First-principles data

TaPt intermetallic (Amm2)
functional: GGA-PBEsol
formation enthalpy: -0.5 eV atom⁻¹

Ru3PtGeSi3 (P4mm, tetragonal)
functional: HSE06
formation enthalpy: -0.5 eV atom⁻¹

C<sub>5</sub>Si<sub>4</sub>Ti (P3m1)
functional: HSE06
remark: doubtful: it includes the strain energy of another functional's geometry
formation enthalpy: -0.2 eV atom⁻¹

PdNi2Tl (P4/mmm)
functional: GGA-PBEsol
formation enthalpy: 0.1 eV atom⁻¹

MgTiIrRh intermetallic (F-43m)
functional: HSE06
formation enthalpy: -1.0 eV atom⁻¹

Br<sub>2</sub>Cd<sub>3</sub>ClSb (Pm)
functional: HSE06
formation enthalpy: -0.8 eV atom⁻¹

CdAu<sub>2</sub>Sn intermetallic (Fm-3m)
functional: PET-OMat-S (machine-learned potential)
formation enthalpy: -0.1 eV atom⁻¹

yttrium silver telluride (YAgTe<sub>2</sub>) (P-42<sub>1</sub>m)
functional: WC
remark: doubtful: it includes the strain energy of another functional's geometry
formation enthalpy: -0.9 eV atom⁻¹

potassium calcium indium bromide (KCa<sub>2</sub>InBr<sub>6</sub>) (R3)
functional: r²SCAN+SOC
formation enthalpy: -2.0 eV atom⁻¹

xenon difluoride (I4/mmm)
functional: r²SCAN+D3(BJ)
formation enthalpy: -0.6 eV atom⁻¹
experiment: formation enthalpy -39 kcal/mol (solid, 298 K)

manganese aluminum telluride (MnAlTe) (F-43m)
functional: RPA@PBEsol
remark: not the ground state; doubtful: it includes the strain energy of another functional's geometry
formation enthalpy: 0.4 eV atom⁻¹

magnesium lanthanum zirconium oxide (MgLa<sub>2</sub>ZrO<sub>6</sub>) (R3)
functional: GGA-PBEsol
formation enthalpy: -3.4 eV atom⁻¹

Al<sub>2</sub>S<sub>2</sub>Se (C2/m)
functional: r²SCAN
remark: doubtful: it includes the strain energy of another functional's geometry
formation enthalpy: -1.1 eV atom⁻¹

tantalum titanium tungsten carbide (Ta<sub>3</sub>TiW<sub>2</sub>C<sub>3</sub>) (P3m1)
functional: r²SCAN
formation enthalpy: -0.5 eV atom⁻¹

Al<sub>4</sub>O<sub>10</sub>SiZr (Amm2)
functional: GGA-PBEsol
formation enthalpy: -3.0 eV atom⁻¹

SrPd<sub>2</sub>Sn<sub>2</sub> intermetallic (I4/mmm)
functional: TM
formation enthalpy: -0.7 eV atom⁻¹